Simulation summary

Task: estimate the HSE06 ΔSCF on r2SCAN geometries result for a Zn atom (neighbours O at 1.92, 1.98 and 2.14 Å; H at 1.64 Å; nearest metal Zn at 2.72 Å; 1.64 Å from the defect) at an O vacancy holding one H (charge -1; as H on metal; the missing O was bonded to 2 In, 1 Ga and 1 Zn; nearest metals In at 1.6 Å, In at 2.0 Å, Zn at 2.2 Å, Ga at 3.3 Å and Ga at 3.4 Å) in amorphous-phase InGaZnO₄ (remark: not checked against measurements; a learned potential made the glass; metals trap two of the electrons, and in HSE06 such forms are almost never as stable as charge +1; without the cell's charged background, about 0.2 eV higher per unit of positive charge).
Answer: Zn 2p core-level binding energy shift relative to the Zn average in the defect-free film 0.09 eV